According to MACE-MPA-0 (machine-learned potential), AlRh7Ni6Ag2 (I-42m) has a ΔEf of 0.01 eV atom⁻¹.

According to PBEsol+DMFT, sigma-Ni2P2O7 (P2_1/c) (remark: not the ground state) has a max. long-lived d moment (PM state) of 1.897 Bohr magnetons and an instantaneous d-shell moment (maximum over sites) of 1.924 Bohr magnetons.